Within r²SCAN, Pt2Si [I4/mmm, No. 139] (in tension along [100], other stresses relaxed) (remark: this method missed its lab check; the crystal gives way abruptly) is found to have an ideal tensile strength (first peak of the true stress) of 14.2 GPa.

Within RPBE, an ordered alloy with Pt substituting for 1 of 16 W atoms in W [Im-3m, No. 229] (neutral W15Pt cell of symmetry Pm-3m, in tension along [100], other stresses relaxed) (remark: not checked against measurements; earlier instabilities weren't tested) is found to have an ideal tensile strength (first peak of the true stress) of 19.1 GPa, an engineering tensile strain at the peak stress of 12.5 % and a change in the ideal tensile strength from the pure host's of -30.2 %.

Tl substituting for Au at the Σ9 (221)[1-10] symmetric tilt grain boundary in fcc Au (one Tl atom per 0.51 nm² of boundary, pulled along its normal at 0 K with the lateral lattice held, 76-site bicrystal 5.8 Å across at its narrowest with boundaries 13 Å apart) was studied in RPBE (remark: not checked against measurements; a rearranged structure's, as its atoms slid first; usually a few % past an instability), where its ideal tensile strength (the highest normal stress) equals 4.5 GPa.

Within r²SCAN, GeTe [R3m, No. 160] (polar rhombohedral structure, in tension along [10-1-1], other stresses relaxed) (remark: this method missed its lab check; the functionals may not fail in the same way) is found to have an ideal tensile strength (first peak of the true stress) of 1.56 GPa and a ratio of the ideal strength to the Young's modulus of 0.041.

Within PBEsol, WC [P-6m2, No. 187] (WC-type structure, in tension along [2-1-13], other stresses relaxed) (remark: the same calculation in r2SCAN missed its lab check; in r2SCAN an instability sets in before the peak) is found to have an ideal tensile strength (first peak of the true stress) of 61.6 GPa.

a perfect crystal of hcp Ru (pulled normal to (10-15) at 0 K with the lateral lattice held and no shear, in its smallest cell, which allows no slip) was studied in r²SCAN (remark: not checked against measurements), where its ideal tensile strength (the highest normal stress) equals 43.7 GPa.

Within r²SCAN, an ordered alloy with C substituting for 1 of 8 N atoms in TiN [Fm-3m, No. 225] (neutral Ti8N7C cell of symmetry Fm-3m, in tension along [100], other stresses relaxed) (remark: not checked against measurements; earlier instabilities weren't tested; the pure host has one before its peak) is found to have an ideal tensile strength (first peak of the true stress) of 31.6 GPa and an engineering tensile strain at the peak stress of 15 %.

Within PBEsol, Al3Sc [Pm-3m, No. 221] (L12 structure, under a constant hydrostatic pressure of 8 GPa, in tension along [111], other stresses relaxed, stress and strain counted from the hydrostatic state) (remark: not checked against measurements) is found to have an ideal tensile strength (first peak of the true stress) of 25.1 GPa and an engineering tensile strain at the peak stress of 32.5 %.

Within PBEsol, AlAs [F-43m, No. 216] (under a constant hydrostatic pressure of 8 GPa, in tension along [100], other stresses relaxed, stress and strain counted from the hydrostatic state) (remark: not checked against measurements; in r2SCAN an instability sets in before the peak) is found to have an ideal tensile strength (first peak of the true stress) of 25.5 GPa and an engineering tensile strain at the peak stress of 27.5 %.

Within r²SCAN, NbN [Fm-3m, No. 225] (under a constant hydrostatic pressure of 8 GPa, in tension along [100], other stresses relaxed, stress and strain counted from the hydrostatic state) (remark: not checked against measurements; in r2SCAN the structure is unstable, or nearly so, even before it's strained; earlier instabilities weren't tested) is found to have an ideal tensile strength (first peak of the true stress) of 36.0 GPa and an engineering tensile strain at the peak stress of 12.5 %.

CaO [Fm-3m, No. 225] (in tension along [110], other stresses relaxed) was studied in RPBE (remark: the same calculation in r2SCAN missed its lab check; in r2SCAN an instability sets in before the peak), where its ideal tensile strength (first peak of the true stress) equals 18.8 GPa.

Within HSE06 on r²SCAN geometries, SnO2 [P42/mnm, No. 136] (rutile-type structure, in tension along [100], other stresses relaxed) (remark: the same calculation in r2SCAN missed its lab check; in r2SCAN an instability sets in before the peak) is found to have an ideal tensile strength (estimated at r2SCAN's peak strain) of 27.1 GPa.

CuZn [Pm-3m, No. 221] (in tension along [111], other stresses relaxed) was studied in RPBE (remark: the same calculation in r2SCAN missed its lab check; in r2SCAN an instability sets in before the peak), where its ideal tensile strength (first peak of the true stress) equals 12.1 GPa.

GaS [P63/mmc] (β-GaS-type structure, in tension along [0001], other stresses relaxed) was studied in optB88-vdW (remark: the same calculation in r2SCAN+rVV10 missed its lab check), where its ideal tensile strength (first peak of the true stress) equals 1.37 GPa.

ZnTe [F-43m, No. 216] (in tension along [110], other stresses relaxed) was studied in PBEsol (remark: the same calculation in r2SCAN missed its lab check), where its ideal tensile strength (first peak of the true stress) equals 7.61 GPa.

An ordered alloy with S substituting for 1 of 8 P atoms in InP [F-43m, No. 216] (neutral In8P7S cell of symmetry F-43m, in tension along [111], other stresses relaxed) was studied in PBEsol (remark: not checked against measurements; earlier instabilities weren't tested), where its ideal tensile strength (first peak of the true stress) equals 9.58 GPa, its engineering tensile strain at the peak stress equals 13.8 % and its change in the ideal tensile strength from the pure host's equals -23.5 %.

interstitial B at the Σ5 (310)[001] symmetric tilt grain boundary in CsCl-type NiAl (one B atom per 0.52 nm² of boundary, pulled along its normal at 0 K with the lateral lattice held, 112-site bicrystal 5.7 Å across at its narrowest with boundaries 13 Å apart) was studied in PBEsol (remark: not checked against measurements; usually a few % past an instability), where its ideal tensile strength (the highest normal stress) equals 21.9 GPa.